## surface reaction MoO2(a) → MoO(a) + O(a) on the Si termination of tetragonal MoSi2(112) in the presence of 12.1 preadsorbed O atoms per nm², cell cross-section 1.24 nm^2
RPBE//rev-vdW-DF2 results
remark: this method puts whole depositions too far uphill; the surface itself rearranges; the layer rearranges into a higher form than its reference, and a lower one may exist; an adsorbed atom has sunk below the surface; the layer has a lower arrangement that the search missed; may include a further rebuilding of the surface; the products may have a lower form, or attract
reaction energy (each species adsorbed separately): 0.33 eV

## NH2NH* dissociation to NHNH* + H* on the TiN(100) surface exposing both N and Ti
r2SCAN+rVV10//rev-vdW-DF2 results
remark: not checked against measurements
reaction energy (each species adsorbed separately): 0.44 eV